First-principles data

Within r²SCAN, ZnO (No. 186) (hexagonal wurtzite, compressive loading parallel to [10-10], cell otherwise free to deform) is found to have a ΔV/V0 at a compressive strain of 12% of -4.4 %, a ΔV/V0 at a compressive strain of 14% of -5.4 %, a ΔV/V0 at a compressive strain of 16% of -6.5 % and a ΔV/V0 at a compressive strain of 18% of -7.7 %.

Within DD-PBE0, diffusion of the interstitial H along the Σ19 (331)[1-10] symmetric tilt grain boundary in diamond-cubic Si (charge -1) (remark: not checked against measurements; no finite-size charge correction; a filled level lies in the conduction band, so the defect's own charge may not be the cell's; its electronic state is unsure) is found to have an Em along [11-6] of 0.92 eV and an excess migration barrier over bulk for the easiest direction of -0.21 eV.

the reaction SiH2Cl2* → SiH2Cl* + Cl* on Co/Si-terminated CoSi(100) precovered with 2.6 acac per nm² (1.56 nm² cell, acac: acetylacetonate) was studied in rev-vdW-DF2 (remark: this method missed its lab check on clean surfaces' barriers; the barrier may be too low, as DFT didn't follow the whole path; it binds differently on the clean surface; the clean surface's cell may differ in width), where its ΔETS relative to the clean surface (gas-phase reference for both) equals 1.67 eV.

the reaction AlH(CH3)2* → AlH(CH3)* + CH3* on Al-terminated RuAl(100) precovered with 2.5 Me-amd per nm² (1.61 nm² cell, Me-amd: N,N'-dimethylacetamidinate) was studied in optB88-vdW//rev-vdW-DF2 (remark: the same calculation in rev-vdW-DF2 missed its lab check on clean surfaces' barriers; the clean surface's cell may differ in width), where its ΔETS relative to the clean surface (gas-phase reference for both) equals 0.48 eV.

Within r2SCAN+rVV10, the band of the symmetric C-H stretch of CH3 bonded to three Ru (2 modes per cell) at the reacting site before the step AlMe2* → AlMe* + Me* (earlier: AlMe3 monomer dissociates at its bond to Me) on clean Ru(0001) (cell area 1.0 nm²) (remark: one Me had left the Al atom beforehand, which the equation doesn't show; other bonds also changed, which the equation doesn't show) is found to have a mean length of the bonds involved in the stretch of 1.117 angstrom and a Cartesian spring constant between the bonded atoms along the internuclear axis of 24.5 eV/Å².

Within harmonic transition-state theory on r2SCAN+rVV10//rev-vdW-DF2, dissociation of adsorbed Al(C2H5)I into Al(C2H5)* and I* on Al-terminated ZrAl3(110) (D0₂₃ structure) (remark: the same calculation in rev-vdW-DF2 missed its lab check on barriers; no saddle was found on the path) is found to have a log10 of the reverse reaction rate per site in s⁻¹ at unit coverages and 300 °C of 11.3.

Within r²SCAN, an O atom (bonded to 1 Ga and 2 Zn; 3.65 Å from the defect) at an O vacancy holding one H (charge +1; as H on metal; the missing O was bonded to 1 In, 1 Ga and 1 Zn; nearest metals Ga at 1.8 Å, Zn at 2.3 Å, In at 2.6 Å, Ga at 3.2 Å and Zn at 3.3 Å) in amorphous 1:2:1 indium-gallium-zinc oxide (remark: such values missed their lab check; a learned potential made the glass) is found to have a ¹⁷O quadrupolar coupling constant C_Q of 5.16 MHz and an EFG asymmetry parameter η of 0.17.

Within rev-vdW-DF2, a single Ir adatom on bare β-Mo2N(001) is found to have a d_min(adatom–N) at the saddle point of the lowest-energy hopping path of 1.96 angstrom, a perpendicular height at the transition state for the most favourable hop, referenced to the clean surface's highest atom of 1.44 angstrom, a Bader charge at the saddle point of the lowest-barrier hop of -0.40 e and a size of the adatom's Hirshfeld spin moment at the activated state of the easiest hop of 0.00 μB.

A Ga atom (neighbours O at 1.85 and 1.92 Å; H at 1.69 Å; nearest metal Zn at 3.21 Å; 1.69 Å from the defect) with the most spin in its sphere at an O vacancy holding one H (charge 0; as H on metal; the missing O was bonded to 2 Ga and 1 Zn; nearest metals Zn at 1.7 Å, Ga at 2.1 Å, Ga at 2.5 Å, Ga at 3.0 Å and Ga at 3.2 Å) in amorphous Ga-Zn oxide (Ga:Zn = 2:1) was studied in r²SCAN (remark: a learned potential made the glass; it may ionize in a larger cell; this form is never the stable one in HSE06), where its integrated s spin density within the atom's PAW sphere equals 0.146 electrons, its spin-up minus spin-down p occupancy of the atom's PAW sphere equals 0.102 electrons and its on-site d spin population (PAW sphere) equals 0.003 electrons.

Within ωB97M-V/SMD//B3LYP-D4 with no outer waters, the aqueous conversion of [Y(C2H7O7P2)(H2O)6]²⁺ (square antiprismatic, singlet, ligand bound by 2 phosphoryl O, protonated at alcohol O and phosphoryl O ×3) to [Y(C2H7O7P2)(H2O)7]²⁺ (dodecahedral, singlet, ligand bound by 1 phosphoryl O, protonated at alcohol O and phosphoryl O ×3) (balanced by liquid water; ligand, in any protonation state: 1-hydroxyethane-1,1-diphosphonate) (remark: not checked against measurements) is found to have a ΔG⦵ at 25 °C of 8.7 kJ mol⁻¹.

Within r2SCAN with HSE06 band edges, lithium incorporated on the yttrium sublattice (Li_Y) in rhombohedral YOF (No. 166) (growth conditions chosen to minimise the dopant's formation energy, chemical potentials of -2.85 eV (Li) and -8.04 eV (Y) referenced to the elements) (remark: not checked against measurements) is found to have a formation energy at the VBM for charge state 0 of 3.81 eV, a formation energy at the VBM for charge state -1 of 5.87 eV, a formation energy at the VBM for charge state -2 of 7.47 eV and an E_form (EF at midgap) of 0.83 eV.

Within PBE0-D3(BJ)//ωB97X-D3(BJ), the gas-phase ion-pair formation e⁻ + MnCp(CO)(CNMe) → MnCp(CNMe)⁻ + CO⁺ + e⁻ (CNMe: methyl isocyanide) (remark: not checked against measurements; a ground state's spin is unsure) is found to have a thermodynamic energy threshold E_thr at 0 K of 14.69 eV.

Within r2SCAN on HSE06 geometries, the fluorine–aluminum complex (F_O–Al_Hf) in o-HfO2 (No. 29) (charge -1, spin 1/2, on the O site with 3 Hf at a mean 2.10 Å, about C1 symmetry, nucleus: Al with 5 O at 1.89 to 2.00 Å and 1 F at 1.94 Å, part of the defect, 3.94 Å from the atom with the most spin) (remark: this charge is never the stable one; the electron may be partly the host's own) is found to have a quadrupole coupling constant CQ(²⁷Al) of 4.21 MHz and a Voronoi spin population of the atom of 0.001 electrons.

A B atom (in B2H5; bonded to 3 H and B, and to O of the surface) of reacted B2H6 (split into B2H5 (on O) and H (on Ga)) on bare β-Ga2O3 (010) surface (coverage 0.73 × 10¹⁴ cm⁻²) was studied in HSE06 ΔSCF on r2SCAN+rVV10 geometries (remark: its lab check passed, but had no case like this; the surface is metastable, as it has a lower form; other products may be lower), where its B 1s BE (vs. E_vac of the adsorbate-free surface, one-point calibration to experiment) equals 197.31 eV.

Within r2SCAN on HSE06 geometries, yttrium incorporated on the zirconium sublattice (Y_Zr) in monoclinic ZrO2 (charge 0, spin 1/2, about C1 symmetry, nucleus: O with 2 Zr at 2.00 to 2.12 Å and 1 Y at 2.17 Å, 2.89 Å from the atom with the most spin) (remark: a lower, rearranged state exists; in a test radical the isotropic part was over 25% off the all-electron value) is found to have an a_iso(¹⁷O) of -8.47 MHz and an anisotropic ¹⁷O hyperfine coupling constant b (A∥ = a + 2b) of -7.98 MHz.

Within GGA-PBEsol, Ru migration in bulk Rh (remark: the same calculation in r2SCAN missed its lab check; not relaxed in its magnetic state) is found to have a relative energy of the substitutional Ru–vacancy pair on Rh sites, referenced to the most stable Ru state there of 2.03 eV.

Carbon incorporated on the oxygen sublattice (C_O) in rutile GeO2 (No. 136) (charge state -1, 1 unpaired electron, free-carrier scattering neglected, defect concentration 1×10²⁰ cm⁻³, directionally averaged) was studied in HSE06 (partly with r2SCAN force constants) + T-matrix and Boltzmann transport (remark: the same calculation in r2SCAN missed its lab check on dopants that give free carriers; the defect's scattering is probably a little low; leaves out scattering by the defect's spin or reorientation), where its lattice thermal conductivity κL at 200 K equals 81.6 W/(m K), its lattice thermal conductivity κL at 400 K equals 34.1 W/(m K) and its lattice thermal conductivity κL at 600 K equals 21.8 W/(m K).

Within HSE06 ΔSCF on r2SCAN geometries, the germanium–calcium complex (Ge_Al–Ca_Al) in AlN (charge 0, atom: Ca with 4 N at 2.18 to 2.24 Å, part of the defect) (remark: such values missed their lab check, which had only other elements) is found to have a Ca 2p core-level binding energy shift relative to substitutional Ca on the Al site in charge state -1 of 0.58 eV.

RhCl* on Al/Rh-terminated RhAl(110) precovered with 5.9 AlCl/nm² (surface cell area 1.01 nm²) was studied in optB88-vdW//rev-vdW-DF2 (remark: the same calculation in rev-vdW-DF2 missed its lab check on clean surfaces; an adsorbed state may be short-lived), where its formation energy relative to Rh(s), HCl(g) and H2(g) equals -1.81 eV and its change in adsorbate binding energy from the clean surface (positive = weakened, negative = strengthened) equals -1.53 eV.

gaseous NbF5(thf)⁻ (doublet, anion of: pentafluoro(tetrahydrofuran)niobium) was studied in ωB97X-D3(BJ), where its Nb partial atomic charge (Hirshfeld) equals 0.73 e, its least positive fluorine partial atomic charge (Hirshfeld) equals -0.39 e, its max. Hirshfeld charge on one F atom equals -0.31 e, its Hirshfeld group charge of tetrahydrofuran equals 0.04 e, its spin population (Hirshfeld) of the niobium atom equals 0.82 and its lowest Hirshfeld spin population (Nα − Nβ) on one F atom equals 0.00.

Within LAK on r2SCAN geometries, an O atom (bonded to 4 In and 1 Zn; 2.88 Å from the defect) at an O vacancy with one H 2.3 Å away (charge -1; as H on metal; the missing O was bonded to 2 In and 1 Ga; the metals nearest to the vacant site are Ga at 1.4 Å, In at 1.8 Å, In at 2.2 Å, Ga at 3.3 Å and Zn at 3.5 Å) in a-InGaZnO4 model prepared by cooling at 3 K/ps (remark: such values missed their lab check; a learned potential made the glass; metals trap two of the electrons, and in HSE06 such forms are almost never as stable as charge +1) is found to have a ¹⁷O quadrupolar coupling constant C_Q of 2.39 MHz.

Within rev-vdW-DF2, an ordered monolayer of the sulfonic acid C10H5F17O3S (R-SO3H → RSO3* + H*, R = 1H,1H,2H,2H-perfluorodecyl, H* on a surface anion) on clean (1-102) facet of α-phase Al2O3 (surface density 2.05 molecules per nm², 1 in each cell) (remark: this kind of calculation missed its lab check) is found to have a ML thickness (top atom of uncoated substrate to top atom of film, leaving out H) of 10.3 angstrom.

A Cl atom (in Cl2In; bonded to In, and to Ta of the surface; one of 2 alike) of reacted InCl3 (split into Cl2In (on Ta) and Cl (on Ta)) on clean cubic TaN(100) in a distorted geometry (coverage 0.65 × 10¹⁴ cm⁻²) was studied in r2SCAN+rVV10 (remark: the thin slab distorts; the surface is metastable, as it has a lower form; other products may be lower), where its Cl–In bond length equals 2.80 angstrom, its distance from adsorbate Cl to the bonded surface Ta atom equals 2.46 angstrom and its Δz above the uppermost heavy atom of the adsorbate-free surface equals 1.9 angstrom.

An O atom (bonded to 4 In; to 3 In without the defect; 2.55 Å from the defect) at interstitial H (charge -1; as a hydroxyl; nearest metals Zn at 2.3 Å, In at 2.6 Å, In at 2.6 Å, Zn at 2.9 Å and In at 3.0 Å) in amorphous 4:1:1 indium-gallium-zinc oxide was studied in HSE06 on r2SCAN geometries (remark: such values missed their lab check; a learned potential made the glass; it may ionize in a larger cell; metals trap two of the electrons, and in HSE06 such forms are almost never as stable as charge +1), where its ¹⁷O quadrupolar coupling constant C_Q equals 3.04 MHz.

Within LAK on r2SCAN geometries, an O atom (neighbours In at 2.15 Å (which has 5 O), In at 2.20 Å (4 O), In at 2.22 Å (6 O), In at 2.40 Å (6 O); 3.27 Å from the defect) at an O vacancy holding one H (charge 0; as H on metal; the missing O was bonded to 2 In and 1 Ga; nearest metals In at 2.0 Å, Ga at 2.2 Å, Ga at 2.9 Å, In at 3.3 Å and In at 3.6 Å) in In-Ga-O in the amorphous phase (In:Ga at. ratio 3:1) (remark: not checked against measurements; a learned potential made the glass; it may ionize in a larger cell; this form is never the stable one in HSE06) is found to have an isotropic hyperfine interaction constant of the ¹⁷O nucleus of -106 MHz, a principal value of A(¹⁷O) with the smallest magnitude of -96.0 MHz, an intermediate-magnitude principal component of the oxygen-17 hyperfine interaction of -96.0 MHz and a ¹⁷O hyperfine tensor eigenvalue of greatest magnitude of -124 MHz.

the reaction Al(CH3)2Cl* → Al(CH3)Cl* + CH3* on Al/Co-terminated CoAl(110) precovered with 14.3 Al per nm² (0.91 nm² cell) was studied in RPBE//rev-vdW-DF2, where its TS energy vs. gas-phase reactant equals -0.91 eV.

Within PBEsol ΔSCF on r2SCAN geometries, an N atom (bonded to 6 Ti at 2.10 to 2.12 Å; 3.0 Å from the defect's centre; 2.1 Å into the electrode from the electrode's other outer plane) at O on N's site (4.2 Å into the electrode from the electrode's outer plane) in a stack of TiN(001)/a-Al2O3/TiN(001) stack (remark: atoms' shifts narrowly missed their lab check; one small model of the interface; the stack has a lower, rebuilt form) is found to have a XPS binding-energy shift of N 1s from the same atom's defect-free value of 0.09 eV, an initial-state contribution to the N 1s core-level shift relative to the same atom without the defect of 0.07 eV and a core-hole screening contribution to the N 1s shift with respect to the same atom in the absence of the defect of 0.02 eV.

Platinum at an interstitial site (Pt_i) in alpha-As2Te3 (No. 12) (growth conditions chosen to minimise the dopant's formation energy, Pt chemical potential -1.77 eV referenced to the element) was studied in r2SCAN+rVV10 with HSE06 band edges (remark: a lower state may be missing; not checked against measurements), where its formation energy at the VBM for charge state +4 equals 1.44 eV, its formation energy at the VBM for charge state +3 equals 1.47 eV, its formation energy at the VBM for charge state +2 equals 1.66 eV, its formation energy at the VBM for charge state +1 equals 1.99 eV, its formation energy at the VBM for charge state 0 equals 2.06 eV and its E_form (EF at midgap) equals 2.06 eV.

Within r2SCAN with a full core hole, an O atom (neighbours In at 2.06 Å (which has 5 O), In at 2.12 Å (6 O), In at 2.35 Å (6 O)) in In2O3 (amorphous) (sample 5, generated by quenching, no defect introduced, smeared by 1 eV, energy axis anchored to the peak position measured for ZnO) (remark: not checked against measurements; a learned potential made the glass) is found to have an O K-edge XANES peak height (absolute cross section, peak 1 of 3) of 0.81 Mb, an absolute height of the 2nd of 3 peaks in the oxygen K-edge absorption spectrum of 0.62 Mb and an O K-edge absorption cross section at the 3rd of 3 peaks of 0.78 Mb.

Within TASK on r2SCAN geometries, BP:Be (F-43m, N_Be = 6.7×10²⁰ cm⁻³, 1.56% of B sites) (non-SOC calculation, ordered array of neutral impurities, host at its undoped r2SCAN lattice constants) (remark: the same calculation in HSE06 missed its lab check) is found to have a computed band gap change of the undoped host at the same hole concentration in a jellium background of 0.010 eV, a hole optical effective mass (undoped host, same hole concentration, jellium background) of 0.354 m_0 and an unscreened plasma energy of the undoped host at the same hole concentration with a jellium background of 1.62 eV.

Within ωB97M-V/SMD//B3LYP-D4, the aqueous Si-N bond cleavage of SiF2-NH within the ring cluster SiF2NH(SiH2NH)3 (silicon nitride model) by F⁻ (with 3 extra explicit water molecules and 1 M etchant, via an associative route) (remark: this method missed its lab check) is found to have a Gibbs free energy of TS3 (Si-F bond formation) relative to the separated reactants at 25 °C of 51.7 kJ mol⁻¹, a ΔG(INT4) vs. separated reactants (adduct, 25 °C) of 4.2 kJ mol⁻¹, a ΔG(TS4) vs. separated reactants (Si–N cleavage, 25 °C) of 18.1 kJ mol⁻¹ and a ΔG of the product complex vs. separated reactants (25 °C) of -32.9 kJ mol⁻¹.

An ordered monolayer of the thiol C6H5F9S (R-SH → RS* + ½ H2, R = 1H,1H,2H,2H-perfluorohexyl) on bare Ta(110) was studied in optB88-vdW on rev-vdW-DF2 geometries (remark: this kind of calculation missed its lab check), where its energetically most favorable coverage on a per-molecule basis (out of 2.61, 3.26 and 3.72) equals 3.26 molecules/nm².